Q: What does PBEsol give for the Cu-Au-Ag compound Cu$_3$AuAg$_8$ in C2/m (remark: doubtful: the cell and its end members may not have kept one structure)?
A: The ΔH$_{mix}$ relative to AuAg$_2$ (Immm) and CuAg$_2$ (Immm) is 18.44 meV/atom.